crystal, space group, case, method, average volume per atom [Å3/atom]
Hf2NbSi2Ge, "Cmmm, #65", -, HSE06 hybrid DFT, 17.2
intermetallic FePt2Ni, "P4/mmm, #123", -1.5% (001) biaxial strain, DFT (PBEsol), 13.0
SrCuOF, P4/nmm, -, DFT (PBEsol), 13.3
zirconium gallium carbide Zr3GaC, "Cmcm, #63", -, DFT (PBEsol), 17.3